At the r2SCAN level, Nb4W5Mo (P4/mmm) shows a lattice constant a of 3.209 Å, a lattice constant c of 16.11 Å, a density of 13.89 g/cm³, a mean distance to the nearest neighbour of 2.774 Å and a shortest distance between two atoms of 2.749 Å. At the LDA level, a Ru dopant on a Pt site in Pt-Cu compound PtCu3 (Pm-3m, No. 221) (1 in 8) (remark: doubtful: it includes the strain energy of another functional's geometry) shows a substitution energy of 2.00 eV. At the PBEsol level, the (10-10) facet of MgS (magnesium sulfide) (P63mc, No. 186) (3.5 Å film) shows a surface energy of 0.80 J/m2. According to PBEsol, the (010) facet of Sr-Ag compound Sr4Ag (Fdd2, No. 43) (7.5 Å film) has a surface energy of 0.49 J/m2. At the HSE06 level, the (100) facet of GaIn4NAs4 (I-4, No. 82) (9.1 Å film) shows a calculated smallest direct gap of 1.587 eV. According to HSE06, a Pb dopant on a Mo site in Ti-Mo-Al compound Ti3Mo3Al2 (R32, No. 155) (1 in 12) has a density of states within about 0.4 eV of the Fermi level of 0.656 states/eV per atom. According to HSE06, the (100) facet of Ni8SnAs2 (nickel tin arsenide) (P-1, No. 2) (8.2 Å film) has a work function of 4.78 eV. At the PBEsol level, ScSnTe (P4/nmm) shows a density of states within about 0.2 eV of the Fermi level of 0.502 states/eV per atom, a shear modulus (Hill average) of 39.36 GPa, a Young's modulus (Hill average) of 98.97 GPa, an elastic constant C11 of 126.1 GPa, an elastic constant C12 of 60.35 GPa and an elastic constant C13 of 31.21 GPa.